Calculated properties

Crystal	System	Functional	Remark	Doublet–quartet electronic energy gap (E$_D$ − E$_Q$) [eV]
gaseous Zr(MeCp)Me⁻	quartet, anion of: methyl(methylcyclopentadienyl)zirconium	B2GP-PLYP-D3(BJ)//ωB97X-D3(BJ)	a ground state's spin is unsure	0.05
gaseous Rh(iPr-amd)⁻	quartet, anion of: (N,N'-diisopropylacetamidinato)rhodium	PBE0-D3(BJ)//ωB97X-D3(BJ)	the doublet is spin-contaminated, so the true gap may differ much; a ground state's spin is unsure	0.04
gaseous Ni(OH)2⁺	quartet, cation of: dihydroxonickel	r2SCAN-D4//ωB97X-D3(BJ)	the doublet is spin-contaminated, so the true gap may differ much	0.42
gaseous Hf(MeCp)2⁻	quartet, anion of: bis(methylcyclopentadienyl)hafnium	B2GP-PLYP-D3(BJ)//ωB97X-D3(BJ)	more diffuse functions might bind the anion more	0.06
gaseous IrF2Cl⁺	quartet, cation of: chlorodifluoroiridium	ωB97M-V//ωB97X-D3(BJ)	a ground state's spin is unsure	0.07
gaseous FeOF2⁺	quartet, cation of: difluorooxoiron	PBE0-D3(BJ)//ωB97X-D3(BJ)	the doublet is spin-contaminated, so the true gap may differ much; a ground state's spin is unsure	0.61
gaseous WCpH2	name: (cyclopentadienyl)dihydridotungsten	ωB97M-V//ωB97X-D3(BJ)	a ground state's spin is unsure	0.11
gaseous IrF2	name: iridium difluoride	r2SCAN-D4//ωB97X-D3(BJ)	the doublet is spin-contaminated, so the true gap may differ much	0.11
gaseous TaMe⁺	quartet, cation of: methyltantalum	ωB97M-V//ωB97X-D3(BJ)	the doublet is spin-contaminated, so the true gap may differ much	0.21
gaseous WH2F	name: fluorodihydridotungsten	PBE0-D3(BJ)//ωB97X-D3(BJ)	the doublet is spin-contaminated, so the true gap may differ much	0.56
gaseous WCl3(NH2)⁻	quartet, anion of: amidotrichlorotungsten	B2GP-PLYP-D3(BJ)//ωB97X-D3(BJ)	the doublet is spin-contaminated, so the true gap may differ much	0.25
gaseous WF2Cl	name: chlorodifluorotungsten	r2SCAN-D4//ωB97X-D3(BJ)	the doublet is spin-contaminated, so the true gap may differ much	0.18